First-principles data

compound; space group; method; volume [Å³ per atom]
TiSnS4; Imma, orthorhombic; MACE-MPA-0 (machine-learned potential); 22.2